Simulation summary

rigid-ion Morse (force field) predicts that ordered Mg0.2Zn0.8O (C2/m) has a lowest optical phonon frequency at Γ (imaginary shown as negative) of 147.2 cm⁻¹.
PBE+D3(BJ) predicts that AlTaSe4 (P2/m) has a ⟨d_NN⟩ (Al site, 6-fold coordination) of 2.556 Å.
BLYP gives Rh2O3(II)-type indium oxide (under +6.75% shear between [010] and [100]) an electron effective mass m* of 0.12 mₑ. In experiments on unstrained In2O3 (Ia-3), the electron mass is 0.3 m_e (density-of-states).
PET-MAD-S 1.6 (machine-learned potential) gives CsHg4As3 (P4/mmm) (remark: without LO-TO splitting) a highest Γ-point phonon frequency of 135 cm⁻¹.
PET-MAD-S 1.6 (machine-learned potential) gives SrAu4CTe (R3m) a lowest optical phonon frequency at Γ (imaginary shown as negative) of -39.70 cm⁻¹.
PET-OMat-S (machine-learned potential) gives Ba2MnFeO6 (P4/mmm) (uniaxial [100] strain of -0.8%) an elastic strain energy of 0.420 meV per atom and a stress along the uniaxial loading direction (positive for tension) of -1.272 GPa.
MS2 gives In2AlPAs2 (Cm) (pressurized to 2 GPa) a direction-averaged hole mass m_h (harmonic mean) of 0.174 mₑ.
PET-OMAD-S+D3(BJ) (machine-learned potential) gives Sr2BiTaO6 (R-3) (+1% biaxial strain in the (0001) plane) a volume of 14.5 A^3/atom.